{"compound": "a-Ga-Zn-O (cation ratio Ga:Zn = 1:1)", "system": "O atom (bonded to 1 Ga and 2 Zn; 2.67 Å from the defect) at an O vacancy holding one H (charge -1; as H on metal; the missing O was bonded to 1 Ga and 2 Zn; nearest metals Zn at 1.5 Å, Zn at 2.1 Å, Ga at 2.7 Å, Ga at 2.9 Å and Ga at 3.4 Å)", "method": "r2SCAN meta-GGA", "remark": "such values missed their lab check; a learned potential made the glass; metals trap two of the electrons", "quadrupole coupling C_Q of ¹⁷O [MHz]": 4.95, "field-gradient asymmetry η": 0.33}
{"compound": "Ga2O3 with an amorphous structure", "system": "Ga atom (bonded to 4 O; 3.68 Å from the defect) at an O vacancy holding one H (charge +1; as H on metal; the missing O was bonded to 3 Ga; nearest metals Ga at 1.8 Å, Ga at 2.1 Å, Ga at 2.4 Å, Ga at 3.2 Å and Ga at 3.5 Å)", "method": "HSE06 on r2SCAN geometries", "remark": "such values missed their lab check; a learned potential made the glass", "quadrupole coupling C_Q of ⁷¹Ga [MHz]": -25.1}